DFT results

compound & case & theory & ZPE [eV] \\
\hline
gaseous LaH(tBu)2⁺ & doublet, cation of: bis(tert-butyl)hydridolanthanum & ωB97X-D3(BJ) & 6.642 \\
gaseous SeCl(NEt2) & name: chloro(diethylamido)selenium & ωB97X-D3(BJ) & 3.858 \\